DFT results

Within DFT (PBE), Mg2Co3Ga9 (Cmcm) is found to have a volume of 15.4 Å³/atom.